Simulation summary

r2SCAN+rVV10//rev-vdW-DF2 run on reaction Ni(tmeda)Cl2* → Ni(tmeda)Cl* + Cl* on Al-terminated Ni2Al3(10-11), tmeda: tetramethylethylenediamine (remark: this method puts whole depositions too far uphill; may be bound too weakly, as this method favours another spin) finished: reaction energy for separately adsorbed reactants and products = -0.63 eV